Calculated properties

HSE06 run on Sc5SiS4 [I4/m] finished: N(E) within ~0.4 eV of EF = 0.348 states/eV per atom
HSE06+D3 run on MgI2 [P3m1], sheet, 1 layer finished: ionization energy = 7.1 eV
rev-vdW-DF2 run on PuRh3 [Pm-3m] (remark: doubtful: it includes the strain energy of another functional's geometry) finished: heat of formation = -0.2 eV/atom [expt.: formation enthalpy = -198 kJ/mol (298 K, Knudsen effusion mass spectrometry)]
PET-MAD-S 1.6 (machine-learned potential) run on SrLa4Ag5 [P4/mmm], (110) surface, 10.7 Å film (remark: doubtful: the cells may differ in a second way, such as a distortion that only some of them made, so their differences needn't come from the stated change) finished: surface energy γ = 0.7 J m⁻²
r2SCAN run on BaAg2SiS2Te2 [C2], (100) surface, 14.2 Å film (remark: doubtful: the cells may differ in a second way, such as a distortion that only some of them made, so their differences needn't come from the stated change) finished: EA = 3.8 eV
PBEsol run on tetragonal RbMgSb [P4/nmm] finished: computed min. direct gap = 1.123 eV
r2SCAN run on rhombohedral Nb₆Zn₇ [R-3m] finished: lattice parameter a = 5.048 Å, c lattice constant = 27.28 Å
PBEsol run on Rh5Zn, (101) film, about 10 Å thick ({331} on the underlying cubic axes), with Ir for the outermost Rh finished: mean distance to the closest neighbouring atom = 2.585 Å, vertical distance between the top and bottom atoms = 9.336 Å, distance from a substituent to the closest unsubstituted atom of the slab = 2.533 Å
r2SCAN run on rhombohedral Ca₂Rh₃As [R-3m], neutral Rh-site vacancy, 24-atom host supercell, chemical potentials taken from the elemental phases finished: formation energy E_f = 1.2 eV
TM run on rhombohedral Ca₂Mg₃Ga [R-3m], neutral Ga on the Mg site, simulation box of 24 atoms finished: N(E) within ~0.4 eV of EF = 0.586 states/eV per atom
r²SCAN+rVV10 run on trigonal Al₄PAs₃(11-20) slab [P3m1], film 9.9 angstroms in thickness finished: EA = 3.8 eV
r2SCAN run on Li4Ba2SrCaP4 [C2/m] finished: computed electronic band gap = 1.2 eV